First-principles data

orthorhombic TiVGe2 (Immm) was studied in PET-OMat-S (machine-learned potential), where its elastic Debye temperature θD equals 333.0 K.
Within SevenNet-0+D3(BJ) (machine-learned potential), rhombohedral AlInGa2SbAs3 (R3m) (superlattice period 1 + 1) is found to have an elastic Debye temperature θD of 215.7 K.
monoclinic ScGaAlBP4 (Pm) (superlattice period 1 + 1) was studied in PET-OMAD-S (machine-learned potential), where its elastic Debye temperature θD equals 408.5 K.
Within SevenNet-l3i5 (machine-learned potential), MnCoPdNi (Pmmm) is found to have an elastic Debye temperature θD of 379.8 K.